Task: estimate the DFT-PBE result for CuPt-type InGaAs2.
Answer: mean atomic volume 27.0 Å^3/atom

Task: estimate the DFT (LDA) result for In2PSb in P3m1.
Answer: mean atomic volume 29.1 Å^3/atom